DFT results

Formula & Symmetry & Method & Result \\
\hline
rhombohedral La2Ag12Al5 & R-3m, #166 & r2SCAN meta-GGA & absorptive part of the interband relative permittivity at 0.5 eV 113; absorptive part of the interband relative permittivity at 0.75 eV 77; absorptive part of the interband relative permittivity at 1 eV 42; absorptive part of the interband relative permittivity at 1.25 eV 27; absorptive part of the interband relative permittivity at 1.5 eV 19; absorptive part of the interband relative permittivity at 2 eV 14 \\
cubic MgRhPdZn & F-43m, #216 & r2SCAN meta-GGA & absorptive part of the interband relative permittivity at 0.5 eV 14; absorptive part of the interband relative permittivity at 0.75 eV 17; absorptive part of the interband relative permittivity at 1 eV 21; absorptive part of the interband relative permittivity at 1.25 eV 24; absorptive part of the interband relative permittivity at 1.5 eV 23; absorptive part of the interband relative permittivity at 2 eV 17 \\
BaSnAs & P4/nmm & r2SCAN+rVV10 & absorptive part of the interband relative permittivity at 3 eV 7.1; absorptive part of the interband relative permittivity at 5 eV 7.9 \\
tetragonal Zr5Rh & P4/mmm, #123 & r2SCAN meta-GGA & absorptive part of the interband relative permittivity at 3 eV 14; absorptive part of the interband relative permittivity at 5 eV 9.0 \\
MgCrIn5 & P4/mmm & r2SCAN meta-GGA & absorptive part of the interband relative permittivity at 3 eV 12; absorptive part of the interband relative permittivity at 5 eV 2.6 \\
orthorhombic CaAl2 & Imma, #74 & r2SCAN meta-GGA & absorptive part of the interband relative permittivity at 3 eV 17; absorptive part of the interband relative permittivity at 5 eV 3.9 \\
monoclinic Ba3Au2Al4 & C2/m, #12 & r2SCAN meta-GGA & absorptive part of the interband relative permittivity at 0.5 eV 62; absorptive part of the interband relative permittivity at 0.75 eV 41; absorptive part of the interband relative permittivity at 1 eV 30; absorptive part of the interband relative permittivity at 1.25 eV 21; absorptive part of the interband relative permittivity at 1.5 eV 18; absorptive part of the interband relative permittivity at 2 eV 12 \\
cubic Sc6Rh7Al16 & Fm-3m, #225 & r2SCAN meta-GGA & absorptive part of the interband relative permittivity at 0.5 eV 68; absorptive part of the interband relative permittivity at 0.75 eV 66; absorptive part of the interband relative permittivity at 1 eV 38; absorptive part of the interband relative permittivity at 1.25 eV 25; absorptive part of the interband relative permittivity at 1.5 eV 19; absorptive part of the interband relative permittivity at 2 eV 13 \\